Calculated properties

| formula | case | theory | remark | result |
|---|---|---|---|---|
| reaction Co(Me-amd)2(g) + SiHCl3(g) → CoSi(s) + 2 CH3NCNCH3(g) + C2H4(g) + 3 HCl(g) | Me-amd: N,N'-dimethylacetamidinate | rev-vdW-DF2 | this method missed its lab check, putting depositions too far uphill | reaction energy without zero-point or thermal corrections 3.38 eV; reaction free energy at 200 °C with each gas at 1 bar 0.29 eV; reaction free energy at 300 °C with each gas at 1 bar -0.28 eV; reaction free energy at 400 °C with each gas at 1 bar -0.85 eV |
| Sc–Ta pair (neutral atoms, isolated) | lowest-energy electronic solution found, vs. two non-interacting atoms | scalar-relativistic ωB97M-V | not checked against measurements; lacks spin-orbit coupling, which matters here | interaction energy at a separation of 1 Å 135.4 eV; interaction energy at a separation of 1.1 Å 85.26 eV; interaction energy at a separation of 1.2 Å 54.00 eV; interaction energy at a separation of 1.3 Å 33.46 eV; interaction energy at a separation of 1.4 Å 20.22 eV; interaction energy at a separation of 1.5 Å 11.77 eV |
| electron-impact ion-pair formation from gas-phase CH$_2$(SiCl$_3$)$_2$ yielding rearranged SiCl$_3$CH$_2$⁺ and the SiCl$_3$⁻ anion | parent molecule: bis(trichlorosilyl)methane | PBE0-D3(BJ)//ωB97X-D3(BJ) | not checked against measurements | thermodynamic threshold (T = 0 K) 9.61 eV |
| reaction CH3C(CH2)CH2* → tmm* + H* on Al-terminated RuAl(100) | tmm: trimethylenemethane | optB88-vdW//rev-vdW-DF2 | the same calculation in rev-vdW-DF2 missed its lab check | transition-state energy relative to the adsorbed reactant 0.99 eV |